Computed values

compound & system & theory & remark & result \\
\hline
(101) surface of α-cristobalite SiO2 with a single-silanol density of 4.9 nm⁻² & C atom (in C10H10O3Sc; bonded to H, O and 2 C; one of 2 alike) of the adsorbed product of the step O-Sc(C5H5)2* + O3 → O-Sc(C5H5)(C5H5O3)* (earlier: ScCp3 binds at O-H and loses Cp as CpH), adsorption density 0.61 nm⁻² & HSE06 ΔSCF on r2SCAN+rVV10 geometries & not checked against measurements; the product may have lower forms & core-level C 1s binding-energy shift (relative to C bonded to H, 2 C and Sc in gaseous ScCp3) 2.13 eV \\
clean Mo(110) surface & C atom (bonded to 3 C and O) of intact adsorbed tBuOH, adsorption density 0.89 nm⁻² & PBEsol ΔSCF on r2SCAN+rVV10 geometries & not checked against measurements & core-level C 1s binding-energy shift (relative to C bonded to O and 3 C in gaseous tBuOH, after adding the adsorbate-free surface's work function) -0.51 eV \\
clean m-HfO2(001) & C atom (bonded to 3 H and N; C-N 1.50 Å; one of 2 alike) of intact adsorbed SiMe2(NMe2)2, adsorption density 0.95 nm⁻² & PBEsol ΔSCF on r2SCAN+rVV10 geometries & not checked against measurements; the surface is metastable, as it has a lower form; a bond of the surface opens & C 1s CLS (ref.: C bonded to 3 H and 1 N in BDMADMS gas) 0.18 eV \\